1. LaScTeO6 (P-31c): TASK calculated excess of the least direct gap over the band gap in TASK 0.00 eV
2. kesterite Ag2ZnGeS4 (I-4): Boltzmann equation in r²SCAN share of the lattice thermal conductivity that is tunnelling between modes at 300 K by the Boltzmann equation in r2SCAN 16.10 %, ratio of the best direction's lattice thermal conductivity to the worst's at 300 K by the Boltzmann equation in r2SCAN 1.22, lattice thermal conductivity in its worst direction at 300 K by the Boltzmann equation in r2SCAN 0.66 W/(m K), mean width of the phonons, as a share of their frequency, at 300 K by the Boltzmann equation in r2SCAN 4.18 %, mean lattice thermal conductivity at 300 K by the Boltzmann equation in r2SCAN 0.76 W/(m K)
3. AlBO₄Sr (Cccm, no. 66): HSE06 calculated least direct gap 6.29 eV, calculated band gap with spin-orbit coupling 6.29 eV
4. AsSeTe (C2/m, no. 12): r²SCAN+rVV10 magnetic moment 0.00 μB/atom